We ran r2SCAN with a full core hole on an O atom (of a hydroxyl; neighbours Zn at 1.99 Å (which has 4 O), In at 2.17 Å (6 O), Ga at 2.27 Å (5 O); H at 0.982 Å; 0.98 Å from the defect) at interstitial H (charge +1; as a hydroxyl; nearest metals Zn at 2.3 Å, Ga at 2.6 Å, Ga at 2.7 Å, In at 2.9 Å and Zn at 2.9 Å) in amorphous oxide with a metal composition of In:Ga:Zn = 1:1:4 (convolved with a 1 eV broadening function, energies calibrated on the observed peak of ZnO) (remark: such values missed their lab check; a learned potential made the glass) and found that its onset of the O K-edge absorption (where the cross-section reaches 0.25 Mb) is 533.71 eV, its centroid of the O K-edge absorption (over 528 to 548 eV) is 539.42 eV, its peak energy of the O K-edge absorption (1st of 3 peaks) is 536.1 eV, its peak energy of the O K-edge absorption (2nd of 3 peaks) is 538.5 eV and its peak energy of the O K-edge absorption (3rd of 3 peaks) is 543.1 eV.
We ran r2SCAN with half a core hole on an O atom (neighbours Ga at 1.93 Å (which has 5 O), Ga at 1.94 Å (5 O), Zn at 2.04 Å (5 O), In at 2.16 Å (5 O)) in amorphous In-Ga-Zn oxide (In:Ga:Zn = 1:3:2) (defect-free, quenched sample 7, 1 eV broadening, energy scale calibrated to ZnO's measured peak) (remark: such values missed their lab check; a learned potential made the glass) and found that its onset of the O K-edge absorption (where the cross-section reaches 0.25 Mb) is 532.48 eV, its centroid of the O K-edge absorption (over 528 to 548 eV) is 539.34 eV, its peak energy of the O K-edge absorption (1st of 3 peaks) is 535.2 eV, its peak energy of the O K-edge absorption (2nd of 3 peaks) is 539.9 eV and its peak energy of the O K-edge absorption (3rd of 3 peaks) is 542.5 eV.
We ran r2SCAN with a full core hole on an O atom (neighbours In at 2.12 Å (which has 6 O), In at 2.18 Å (6 O), In at 2.20 Å (6 O), In at 2.30 Å (6 O)) in amorphous oxide with a metal composition of In:Ga:Zn = 10:1:1 (no defects, quench #7, broadening = 1 eV, energy calibrated to expt. ZnO peak) (remark: such values missed their lab check; a learned potential made the glass) and found that its onset of the O K-edge absorption (where the cross-section reaches 0.25 Mb) is 531.73 eV, its centroid of the O K-edge absorption (over 528 to 548 eV) is 538.23 eV, its peak energy of the O K-edge absorption (1st of 3 peaks) is 533.4 eV, its peak energy of the O K-edge absorption (2nd of 3 peaks) is 538.7 eV and its peak energy of the O K-edge absorption (3rd of 3 peaks) is 544.5 eV.
When an O atom (neighbours Ga at 1.89 Å (which has 4 O), Ga at 1.90 Å (4 O), Zn at 2.14 Å (4 O), Zn at 2.28 Å (5 O)) in amorphous gallium-zinc oxide (1:1 Ga:Zn) (no defects, quench #4, broadening = 1 eV, energy calibrated to expt. ZnO peak) is calculated with r2SCAN with a full core hole (remark: such values missed their lab check; a learned potential made the glass), the onset of the O K-edge absorption (where the cross-section reaches 0.25 Mb) is 532.73 eV, the centroid of the O K-edge absorption (over 528 to 548 eV) is 538.32 eV, the peak energy of the O K-edge absorption (1st of 2 peaks) is 535.2 eV and the peak energy of the O K-edge absorption (2nd of 2 peaks) is 537.6 eV.